Calculated properties

compound; space group; method; result
kesterite Ag2ZnSiSe4; -; DFT (LDA); energy of formation -0.34 eV/atom
Fr2ScInI6; Fm-3m; r2SCAN+D3(BJ)-ATM; energy of formation -1.61 eV/atom
NbMo; Cmmm; hybrid DFT (HSE06); "density of states within about 0.2 eV of the Fermi level 0.548 states/eV per atom; mean Fermi velocity 8.373 10⁵ m/s"
Hf2InC (hafnium indium carbide); R-3m; DFT-PBEsol; "resistivity times mean free path, ρλ (in the basal plane) 14.71 10⁻¹⁶ Ω m²; resistivity times mean free path, ρλ (along c) 65.16 10⁻¹⁶ Ω m²; energy relative to the P63/mmc structure 23.85 meV/atom"